Calculations on ordered Hg0.75Cd0.25Se in No. 31 with r2SCAN+rVV10 yield an elastic constant C44 of 10.7 GPa, an elastic constant C55 of 10.6 GPa and an elastic constant C66 of 11.0 GPa. With r2SCAN, we obtain for FeSi-type RhSi an elastic constant C11 of 360 GPa, an elastic constant C12 of 189 GPa and an elastic constant C44 of 103 GPa. Calculations on Mo3Rh2Ir3 in No. 71 with r2SCAN yield an elastic constant C44 of 232 GPa, an elastic constant C55 of 195 GPa and an elastic constant C66 of 220 GPa. Calculations on CaLa5Ir4 in No. 12 with r2SCAN yield an elastic constant C11 of 103 GPa, an elastic constant C12 of 74.9 GPa, an elastic constant C13 of 52.3 GPa, an elastic constant C22 of 94.3 GPa, an elastic constant C23 of 39.0 GPa and an elastic constant C33 of 135 GPa. Calculations on Sc6MgIn in No. 123 with r2SCAN yield an elastic constant C11 of 90.6 GPa, an elastic constant C12 of 41.6 GPa, an elastic constant C13 of 41.4 GPa, an elastic constant C33 of 94.3 GPa, an elastic constant C44 of 46.6 GPa and an elastic constant C66 of 48.8 GPa. With r2SCAN, we obtain for Ba4Ti11O26 in No. 1 an elastic constant C45 of -0.5 GPa, an elastic constant C46 of -0.1 GPa and an elastic constant C56 of -8.6 GPa. Calculations on distorted trirutile CrTa2O6 with r2SCAN+U yield an elastic constant C44 of 83.8 GPa, an elastic constant C55 of 83.4 GPa, an elastic constant C66 of 136 GPa, an elastic constant C15 of -12.7 GPa, an elastic constant C25 of -5.6 GPa and an elastic constant C35 of -24.0 GPa. With r2SCAN, we obtain for Y2TiTaSi2 in No. 115 an elastic constant C11 of 156 GPa, an elastic constant C12 of 96.1 GPa, an elastic constant C13 of 60.0 GPa, an elastic constant C33 of 174 GPa, an elastic constant C44 of 68.5 GPa and an elastic constant C66 of 90.5 GPa. Calculations on Y2AuGa in No. 11 with r2SCAN yield an elastic constant C11 of 132 GPa, an elastic constant C12 of 59.1 GPa, an elastic constant C13 of 48.4 GPa, an elastic constant C22 of 128 GPa, an elastic constant C23 of 70.2 GPa and an elastic constant C33 of 106 GPa. With r2SCAN, we obtain for AgMgPdF6 in C2/c an elastic constant C44 of 19.5 GPa, an elastic constant C55 of 15.0 GPa, an elastic constant C66 of 16.8 GPa, an elastic constant C15 of -3.6 GPa, an elastic constant C25 of 8.7 GPa and an elastic constant C35 of 0.8 GPa. Calculations on C32H20Cl4Cu2N2O8 in C2/m with r2SCAN+rVV10 yield an elastic constant C44 of 1.6 GPa, an elastic constant C55 of 7.7 GPa, an elastic constant C66 of 4.2 GPa, an elastic constant C15 of 3.1 GPa, an elastic constant C25 of -1.9 GPa and an elastic constant C35 of -10.0 GPa. With r2SCAN, we obtain for Ba2LaMg9 in No. 166 an elastic constant C11 of 42.4 GPa, an elastic constant C12 of 21.8 GPa, an elastic constant C13 of 20.5 GPa, an elastic constant C33 of 51.7 GPa, an elastic constant C44 of 15.2 GPa and an elastic constant C14 of -1.0 GPa. Calculations on CaAl2F8 in No. 15 with r2SCAN yield an elastic constant C11 of 141 GPa, an elastic constant C12 of 56.3 GPa, an elastic constant C13 of 39.7 GPa, an elastic constant C22 of 99.1 GPa, an elastic constant C23 of 37.8 GPa and an elastic constant C33 of 70.3 GPa. With r2SCAN, we obtain for Mn3Ga4 in C2/m an elastic constant C44 of 70.8 GPa, an elastic constant C55 of 56.7 GPa, an elastic constant C66 of 57.3 GPa, an elastic constant C15 of -3.6 GPa, an elastic constant C25 of 2.2 GPa and an elastic constant C35 of 8.0 GPa. With r2SCAN, we obtain for ScHfPTe in No. 160 an elastic constant C11 of 160 GPa, an elastic constant C12 of 52.6 GPa, an elastic constant C13 of 64.7 GPa, an elastic constant C33 of 177 GPa, an elastic constant C44 of 66.1 GPa and an elastic constant C14 of -13.8 GPa. With r2SCAN, we obtain for ZrPd4Au4 in No. 139 an elastic constant C11 of 258 GPa, an elastic constant C12 of 107 GPa, an elastic constant C13 of 140 GPa, an elastic constant C33 of 210 GPa, an elastic constant C44 of 68.1 GPa and an elastic constant C66 of 35.2 GPa.